Within DFT (r2SCAN), Li8Tc (space group R-3) (no spin) is found to have a density ρ of 1.67 g/cm3, an atomisation energy per atom of 1.79 eV/atom and a density of states at the Fermi energy of 0.464 per eV per atom.

In4Rb2O7 (space group P-31m) was studied in r2SCAN+rVV10, where its magnetic moment per atom equals 0.00 μB/atom.